Computed values

ZrO2 in the tetragonal P42/nmc structure with Y replacing 12.5% of the cations, charge-balanced by vacancies on 3.12% of the O sites, -2% biaxial strain relative to the polar phase's (001) plane, lowest-energy orientation for this phase, one Zr28Y4O62 SQS cell by r²SCAN+rVV10 -> ECN(Y) 7.8, average bond length of Y 2.321 Å, ECN(Zr) 6.8, average bond length of Zr 2.151 Å, ECN(O) 3.5, average bond length of O 2.168 Å
Y:HfO2 in the non-polar Pbcn phase, with Y on 6.25% of cation sites and compensating V_O on 1.56% of O sites, -2% biaxial strain relative to the polar phase's (001) plane, lowest-energy orientation for this phase, one Hf30Y2O63 SQS cell by r²SCAN+rVV10 -> ECN(Y) 5.5, average bond length of Y 2.221 Å, ECN(Hf) 5.7, average bond length of Hf 2.072 Å, ECN(O) 2.9, average bond length of O 2.078 Å